Compound & Space group & Method & Volume [Å³ per atom] \\
\hline
intermetallic Ni2AgSn4 & R-3m & DFT-PBEsol & 19.5 \\